At the MACE-MPA-0+D3(BJ) (machine-learned potential) level, the neutral N vacancy (site 1 of 2) in monoclinic AlAuC₂N₄ (C2/m, No. 12) (24-site supercell, all Δμ = 0 relative to the elemental phases) shows a defect formation energy of 1.43 eV. At the PBEsol level, a neutral Zr-on-Ti antisite (site 1 of 2) in monoclinic N₅Ti₃Zr₂ (C2/m, No. 12) (30-site supercell, all Δμ = 0 relative to the elemental phases) shows a defect formation energy of 0.14 eV.